Computed values

## single Co atom on unsupported 1H-phase WSe2 monolayer with one W atom removed
r²SCAN+rVV10 results
remark: not checked against measurements; the atom falls into the opening, which then holds it; leaving the opening costs more
energy barrier for penetration through the sheet from above, measured from the landing site: 0.00 eV
activation energy for passing through the sheet from below, starting from the landing site: 0.00 eV

## one Cr atom on free-standing monolayer 1H-WSe2 with two Se vacancies, one in each face and as close as they can be
r²SCAN+rVV10 results
remark: not checked against measurements; the top is a crossing of two electronic states; assumes that the spin changes freely
through-sheet diffusion barrier from where the atom lands: 2.42 eV

## one Mg atom on free-standing monolayer 1H-TaS2 with one Ta vacancy
rev-vdW-DF2 results
remark: not checked against measurements; the atom falls into the opening, which then holds it; a hop in from further out wasn't calculated; leaving the opening costs more
through-sheet diffusion barrier from where the atom lands: 0.00 eV

## one Ru adatom on freestanding monolayer h-BN with a single V_B, in-plane lattice expanded by 4% biaxially
RPBE on r²SCAN+rVV10 geometries results
remark: not checked against measurements; leaving the opening costs more
through-sheet diffusion barrier from where the atom lands: 1.29 eV

## single Sr atom on unsupported 1H-phase MoS2 monolayer with a Mo vacancy and three of the S atoms bonded to it also missing, cut from the upper face
HSE06+rVV10 on r²SCAN+rVV10 geometries results
remark: not checked against measurements; leaving the opening costs more
energy barrier for penetration through the sheet from above, measured from the landing site: 1.72 eV
activation energy for passing through the sheet from below, starting from the landing site: 1.89 eV

## one Cr atom adsorbed on 6% biaxially tensile-strained free-standing pristine monolayer h-BN
rev-vdW-DF2 on r²SCAN+rVV10 geometries results
remark: not checked against measurements; assumes that the spin changes freely
through-sheet diffusion barrier from where the atom lands: 3.64 eV

## one Bi atom on a free-standing 1H-MoS2 monolayer with a top-bottom S vacancy pair at the closest possible separation
RPBE on r²SCAN+rVV10 geometries results
remark: not checked against measurements
through-sheet diffusion barrier from where the atom lands: 4.92 eV

## single W atom on unsupported pristine trigonal-prismatic (1H) monolayer WSe2 at 6% equibiaxial tensile strain
RPBE on r²SCAN+rVV10 geometries results
remark: not checked against measurements; a trap on the path costs more to leave
through-sheet diffusion barrier from where the atom lands: 1.21 eV